crystal, symmetry, case, experiment, method, remark, result
Na2HF, "P4/mmm, no. 123", -, -, PW91, -, Voigt–Reuss–Hill shear modulus 24.44 GPa; VRH Young's modulus 59.27 GPa; NaF–NaH mixing energy (Fm-3m endmembers as reference) 6.416 meV atom⁻¹; polycrystalline Poisson's ratio ν (Hill average) 0.213; v_L (polycrystal) 5.698 km s⁻¹; polycrystalline shear wave velocity 3.442 km s⁻¹
K2Pb2PSb, P3m1, "(11-20) surface, 6.7 Å film", -, LDA, -, calculated band gap 0.5 eV
chalcopyrite copper gallium diselenide, "I-42d, no. 122", "(110) face, 5.9 Å film", CuGaSe2 (I-42d): electron affinity = 4 eV, PBEsol, -, conduction band minimum below the vacuum level 4.8 eV
MgSnO2, "Aem2, no. 39", "two-dimensional crystal, 2 layers", -, LDA, doubtful: the cell isn't fully relaxed, conduction band minimum below the vacuum level 4.0 eV
W2Ta2CN, "P2/m, no. 10", "neutral V_{W}, 24-atom cell", -, r2SCAN, -, "near-Fermi-level density of states (DOS, window half-width ≈ 0.4 eV) 0.384 states/eV per atom"
ZnCdMg2O4, "P4mm, no. 99", "Cu_{Zn}, 1 in 4", -, vdW-DF2, -, total spin magnetic moment of the cell 1 μB; largest on-site spin moment 0.510 μB
Sn2GeSeTe2, "P3m1, no. 156", "(11-20) face, 4.3 Å film", -, LDA, -, calculated band gap 0.8 eV
CoFe2V, "P4/mmm, no. 123", -, -, MACE-MPA-0 (machine-learned potential), -, Voigt–Reuss–Hill shear modulus 75.28 GPa; VRH Young's modulus 199.5 GPa; single-crystal elastic constant C11 239.9 GPa; single-crystal elastic constant C12 162.1 GPa; single-crystal elastic constant C13 156.9 GPa; single-crystal elastic constant C33 281.3 GPa